gas-phase ion-pair formation e⁻ + SiH2(vinyl) → SiH2⁻ + C2H3⁺ + e⁻; PBE0-D3(BJ)//ωB97X-D3(BJ) (remark: not checked against measurements); 0 K thermochemical threshold energy: 10.81 eV
gaseous Rh(hfac)(CO)2⁻, doublet, anion of: dicarbonyl(hexafluoroacetylacetonato)rhodium; ωB97X-D3(BJ); stockholder (Hirshfeld) charge on Rh: 0.30 e; Hirshfeld charge on the hexafluoroacetylacetonato ligand: -1.11 e; net Hirshfeld charge of each carbonyl (CO) ligand: -0.09 e; Hirshfeld atomic spin population of rhodium: 0.01; Hirshfeld spin population on the hexafluoroacetylacetonato ligand: 0.99; Hirshfeld spin population per carbonyl ligand: 0.00
the reaction CCHCHCHCC* + O* → CCCHCHCC* + OH* on Mo(111); harmonic transition-state theory on r2SCAN+rVV10//rev-vdW-DF2 (remark: the same calculation in rev-vdW-DF2 missed its lab check on barriers); log10 of the forward rate constant in s⁻¹ at 200 °C, per site at unit coverages: 0.0; log10 of the forward rate constant in s⁻¹ at 300 °C, per site at unit coverages: 2.3; log10 of the forward rate constant in s⁻¹ at 400 °C, per site at unit coverages: 3.9; 300 °C reverse rate constant per site at unit coverages, log10(k/s⁻¹): 1.4
the aqueous conversion of [Ta(C2H3O2)(OH)5]⁻ (octahedral, singlet, ligand bound by 1 carboxyl O) to [TaO(C2H3O2)(OH)3]⁻ (octahedral, singlet, ligand bound by 2 carboxyl O), balanced by liquid water; ligand, in any protonation state: acetate; PBE0-D3(BJ)/SMD//B3LYP-D4 with no outer waters (remark: not checked against measurements); standard Gibbs free energy change at 25 °C: -4.8 kJ mol⁻¹
an N vacancy in a stack of amorphous SiO2 between TiN(001) electrodes with 1.7 more O per nm², in the electrode's outer plane at interface 1, at a site bonded to 5 Ti, 8.6×10¹³ per cm²; DFT-r2SCAN (remark: one site in one model; not checked against measurements); formation energy at the Fermi energy of the electrode, using the N2 molecule as the chemical potential reference: 3.03 eV
γ-surface point at 50% of the 1/3[1-100] slip vector on (0001) in a disordered hcp Ru0.75Re0.25 alloy, solute atoms not allowed to segregate; RPBE on r2SCAN geometries (remark: not checked against measurements); generalized stacking fault energy per unit area: 892 mJ/m²
AuTlSb (gold thallium antimonide) (Pna21), at the r2SCAN equilibrium geometry, lattice constants ordered c < a < b; LAK (remark: without dispersion, so weakly bound layers or chains may lie too far apart); average carrier speed at the Fermi level: 5.17 ×10⁵ m/s
OH⁻ formation from SeO2(OH)2 by gas-phase DEA with loss of neutral SeO2(OH); r2SCAN-D4//ωB97X-D3(BJ) (remark: not checked against measurements); 0 K thermochemical threshold energy: 0.95 eV
reaction SiHCH3* → SiCH3* + H* on Si-terminated ZrSi2(021) (axes c < a < b); harmonic transition-state theory on rev-vdW-DF2 (remark: this method missed its lab check on barriers); 200 °C forward rate constant, log10(k/s⁻¹): 10.9; 300 °C forward rate constant, log10(k/s⁻¹): 11.4; 400 °C forward rate constant, log10(k/s⁻¹): 11.7; 300 °C reverse rate constant per site at unit coverages, log10(k/s⁻¹): 7.1
amorphous gallium zinc oxide with an atomic Ga:Zn ratio of 1:2, Ga atom (neighbours O at 1.79, 1.82 and 1.86 Å; nearest metal Zn at 3.16 Å; 1.85 Å from the defect) with the most spin in its sphere at an O vacancy (charge +1; the missing O was bonded to 1 Ga and 2 Zn; nearest metals Ga at 1.9 Å, Zn at 2.2 Å, Zn at 2.3 Å, Zn at 3.3 Å and Zn at 3.4 Å); LAK on r2SCAN geometries (remark: a learned potential made the glass; this form is never the stable one in HSE06); integrated s spin density within the atom's PAW sphere: 0.073 electrons; on-site p spin magnetisation within the PAW radius: 0.087 electrons; d-projected spin population within the atomic PAW sphere: 0.007 electrons
an isolated pair of neutral Si and K atoms, lowest electronic state found, spin-unrestricted; scalar-relativistic r2SCAN; number of spin-up minus spin-down electrons with the atoms 1 Å apart: 1; number of spin-up minus spin-down electrons with the atoms 1.1 Å apart: 1; number of spin-up minus spin-down electrons with the atoms 1.2 Å apart: 1; number of spin-up minus spin-down electrons with the atoms 1.3 Å apart: 1; number of spin-up minus spin-down electrons with the atoms 1.4 Å apart: 1; number of spin-up minus spin-down electrons with the atoms 1.5 Å apart: 1
the gas-phase reaction GeCp2 + H2O → GeCp(OH) + CpH; CCSD(T)//PBE0-D3(BJ) (remark: not checked against measurements; the barrier from the reactants' complex may be much higher); enthalpy of activation at 298 K (one step, relative to separated reactants): 59.4 kJ mol⁻¹
the reaction HCO* → CH* + O* on Ni/Si-terminated NiSi(111); r2SCAN+rVV10//rev-vdW-DF2 (remark: not checked against measurements); reaction energy for separately adsorbed reactants and products: -1.09 eV
gas-phase dissociation HfCp2H⁻ → HfCp2⁻ + H; ωB97M-V//ωB97X-D3(BJ) (remark: not checked against measurements; a ground state's spin is unsure; more diffuse functions might bind the anion more); energy of dissociation at 0 K: 3.45 eV
tungsten (Im-3m), Al randomly substituted for W, 12.0 defects per 100 lattice sites, static lattice, directionally averaged; LDA + Kubo-Greenwood on PBEsol geometries (remark: not checked against measurements; spin-orbit coupling, which is left out, would probably raise it); residual electrical resistivity: 100 μΩ-cm; specific residual resistivity of the defects ρ0/c: 8.3 μΩ cm per % of sites
[CrCl(H2O)5]2+ cation in aqueous media, octahedral, S = 3/2; ωB97M-V/SMD//B3LYP-D4 with no outer waters; Cr IAO atomic charge: 1.52 e; IAO charge on the Cl ligand: -0.55 e; average intrinsic atomic orbital (IAO) charge per coordinated water molecule: 0.21 e; IAO charge on the most positive H: 0.454 e; spin density condensed to the chromium atom: 2.94
SiO2 in non-crystalline form, reaction Si-O + H2O → Si-OH + H-O of one molecule with one Si-O bond, one typical bond, r = 1.63 Å, θ(Si–O–Si) = 126°, nearest neighbors of attacked Si: 4 O, of leaving O: 2 Si; r2SCAN+rVV10 (remark: this method missed its lab check on reaction energies; a learned potential made the glass); ΔG_rxn (25 °C, each gas at 1 bar): 1.10 eV; ΔG_rxn (400 °C, each gas at 1 bar): 1.71 eV; ΔG_rxn (900 °C, each gas at 1 bar): 2.49 eV
thermal ALD of RuSi using RuF5 followed by SiH4 and then H2 on Ru/Si-terminated CsCl-type RuSi(110), doses: 10 Pa for 2 s then 100 Pa for 10 s then 100 Pa for 10 s, with 5 s purges; a mean-field microkinetic model on RPBE//rev-vdW-DF2 (worse than guessing on published processes) (remark: this model missed its lab check; some by-products' volatility is assumed; saturation is unsure, as dense layers rebuild the surface; no growth of RuSi; that may be false, as this functional puts deposition too far uphill; the amount may depend on the film's assumed reach; a gap in growth may be false, as a full layer can jam in the model); net Ru atom uptake per ALD cycle at 300 °C: 0.00 atoms/nm²; net Si atom uptake per ALD cycle at 300 °C: 0.0062 atoms/nm²; net Ru atom uptake per ALD cycle at 400 °C: 0.091 atoms/nm²; net Si atom uptake per ALD cycle at 400 °C: 0.14 atoms/nm²
Cu2Al3 (P-3m1), Cu vacancy; DFT-PBEsol (remark: the same calculation in r2SCAN missed its lab check on diffusion in compounds; a lower path may exist); migration barrier in the basal plane: 1.56 eV; activation enthalpy of diffusion perpendicular to c, ΔHf + ΔHm, at stoichiometry and 300 °C: 1.78 eV; migration energy Em (∥ c): 1.81 eV; c-axis diffusion activation energy Q, E_f + Em, stoichiometric composition at 300 °C: 2.03 eV
amorphous indium gallium oxide with an atomic In:Ga ratio of 2:1, In atom (bonded to 6 O; to 5 O without the defect; 3.36 Å from the defect) at an O vacancy (charge 0; the missing O was bonded to 1 In and 2 Ga; nearest metals In at 1.7 Å, Ga at 1.8 Å, Ga at 2.5 Å, Ga at 3.3 Å and In at 3.4 Å); DFT-r2SCAN (remark: such values missed their lab check, which had only other elements; a learned potential made the glass; includes a lasting rearrangement of the glass); ¹¹⁵In nuclear quadrupole coupling constant (C_Q): -239 MHz; quadrupolar asymmetry: 0.76
an interstitial O2 molecule in amorphous InGaZnO4 of low density (5.24 g/cm³); DFT-HSE06 (remark: a learned potential made the glass; not checked against measurements, and a related check on crystals missed); standard deviation over sites beside voids of the effective correlation energy U: 0.47 eV
F atom elimination from TiF3(NH3) upon gas-phase electron capture to leave the TiF2(NH3)⁻ anion; ωB97M-V//ωB97X-D3(BJ) (remark: not checked against measurements; spin-contaminated); 0 K thermochemical threshold energy: 5.84 eV
free pair of neutral iron and arsenic atoms, lowest potential curve found, separated-atom asymptote set to zero; scalar-relativistic r2SCAN (remark: not checked against measurements); V(r = 0.6 Å): 753.8 eV; V(r = 0.7 Å): 448.4 eV; V(r = 0.8 Å): 270.9 eV; V(r = 0.9 Å): 164.0 eV; V(r = 1 Å): 99.93 eV; V(r = 1.1 Å): 61.20 eV
the reaction IrCl2* + H* → IrCl* + HCl* on Ir(111); optB88-vdW//rev-vdW-DF2 (remark: the same calculation in rev-vdW-DF2 missed its lab check; a bond is so stretched that an adsorbate may be little more than its pieces); Ea relative to separately adsorbed reactants: 0.98 eV
clean m-HfO2(001), surface Hf atom (bonded to 4 O, and to Br of the adsorbate; 0.8 Å below the adsorbate-free surface's top heavy atom) beside reacted HBr (split into Br (on Hf) and H (on O)), θ = 0.95 nm⁻²; PBEsol ΔSCF on r2SCAN+rVV10 geometries (remark: its lab check passed, but had no case like this; the surface is metastable, as it has a lower form; other products may be lower; less sure for a transition metal in a compound); Hf 4f7/2 CLS relative to the substrate component: -0.04 eV
gas-phase dissociative ionization e⁻ + SiCl2(thf) → SiCl2 + THF⁺ + 2 e⁻, thf: tetrahydrofuran; r2SCAN-D4//ωB97X-D3(BJ) (remark: not checked against measurements); 0 K thermochemical threshold energy: 9.74 eV
clean GaN(10-10) slab, surface Ga atom (bonded to 4 N, and to Mo of the adsorbate; 1.2 Å below the adsorbate-free surface's top heavy atom) beside the adsorbed product of the step MoO2Cl2 → MoO2Cl* + Cl*, θ = 1.01 nm⁻²; HSE06 ΔSCF on r2SCAN+rVV10 geometries (remark: its lab check passed, but had no case like this; its calibration, in a metal, may not carry over; the product may have lower forms); Ga 2p3/2 binding energy (referenced to the vacuum level of the adsorbate-free surface, calibrated to one measured line): 1122.08 eV
gaseous WF3, name: tungsten trifluoride; binary-encounter-Bethe (BEB) theory on Hartree-Fock orbitals with an ωB97M-V threshold (remark: not checked against measurements; Hartree-Fock's electronic state may differ from DFT's; a ground state's spin is unsure); Maxwellian electron-impact ionization rate coefficient at Te = 2 eV: 2.4e-16 m³/s; Maxwellian electron-impact ionization rate coefficient at Te = 3 eV: 1.5e-15 m³/s; Maxwellian electron-impact ionization rate coefficient at Te = 5 eV: 8.6e-15 m³/s; Maxwellian electron-impact ionization rate coefficient at Te = 10 eV: 4.3e-14 m³/s
oxygen-vacancy–chlorine complex near the interface of an amorphous HfO2 film on amorphous InGa3Zn2O8, in the amorphous HfO2, 0.2 Å away from interface 1; DFT-HSE06 (remark: one site in one model); net magnetic moment (spin only) in charge state +1: 0.00 Bohr magnetons; minimum bond length at the Cl atom (Cl–Hf bond), charge state +1: 2.652 angstrom; q_IAO(Cl), charge state +1: -0.27 e
gaseous ZrHF⁻, doublet, anion of: fluorohydridozirconium; ωB97X-D3(BJ); energy of zero-point vibrations: 0.141 eV
Al(C2H5)2Cl adsorbed on Al-terminated γ-TiAl(110); optB88-vdW//rev-vdW-DF2 (remark: the same calculation in rev-vdW-DF2 missed its lab check on binding energies; some starts fell apart, so it may be short-lived); adsorption free energy in the harmonic approximation at 200 °C and 10 Pa: -0.08 eV; adsorption free energy in the harmonic approximation at 300 °C and 10 Pa: 0.21 eV; adsorption free energy in the harmonic approximation at 400 °C and 10 Pa: 0.50 eV
amorphous phase of In-Ga-Zn-O with 5:1:3 cation stoichiometry, In atom (with a share of the trapped electrons; neighbours O at 2.09, 2.12 and 2.24 Å; nearest metal In at 2.98 Å; 1.62 Å from the defect) at an O vacancy (charge 0; the missing O was bonded to 2 In, 1 Ga and 1 Zn; nearest metals In at 1.6 Å, In at 2.0 Å, Zn at 2.5 Å, Ga at 2.8 Å and Zn at 3.6 Å); r2SCAN ΔSCF (remark: not checked against measurements; a learned potential made the glass); In 3d core-level shift (CLS) from the mean In binding energy in the pristine film: -0.56 eV